Simulation summary

formula, case, theory, remark, activation barrier from the separately adsorbed reactants [eV]
reaction Ru(C2H5)Cp(CO)2* + H* → RuCp(CO)2* + C2H6* on Ru(0001) precovered with 10.1 H per nm², 1.59 nm² cell, rev-vdW-DF2, "this method missed its lab check on clean surfaces' barriers; the barrier may be too high, as the path starts above the reactants' lowest state; the search may have missed a lower arrangement of the layer", 1.15
the reaction CH3C(O)CHCHCHCHCH* + O* → CH2C(O)CHCHCHCHCH* + OH* on Mo(110), -, optB88-vdW//rev-vdW-DF2, "the same calculation in rev-vdW-DF2 missed its lab check; the barrier may be too low, as DFT didn't follow the whole path", 1.41
elementary step CH₂CNCH* + O* → CHCNCH* + OH* on Ir(111), -, rev-vdW-DF2, this method missed its lab check, 1.17
conversion of AlF* + H* to Al* + HF* over the rhodium (211) surface, -, r2SCAN+rVV10//rev-vdW-DF2, the same calculation in rev-vdW-DF2 missed its lab check; the slab's lower magnetic state isn't used, 2.08